ωB97X-D3(BJ) run on reactant-complex minimum on the gas-phase potential energy surface for the protolysis GaF₃ + CH₃C(O)OH → Ga(CH₃C(O)O)F₂ + HF, in the singlet electronic state finished: interatomic distance R(Ga-F) for the bond cleaved during the reaction = 1.82 Å, Ga–F Mayer BO (bond cleaved in the reaction) = 0.76, interatomic distance R(H-O) for the bond cleaved during the reaction = 1.02 Å, H–O Mayer BO (bond cleaved in the reaction) = 0.84, Ga–O distance (bond formed in the reaction) = 1.95 Å, MBO(Ga–O) for the bond formed during the reaction = 0.56